DFT results

r2SCAN predicts that AgIn₄Rh₅ (P4/mmm) has a Rh 4d contribution to N(E_F) in states per eV per Rh atom of 0.48, an Ag 4d contribution to N(E_F) in states per eV per Ag atom of 0.11, an In 5s contribution to N(E_F) in states per eV per In atom of 0.011 and an In 5p contribution to N(E_F) in states per eV per In atom of 0.11.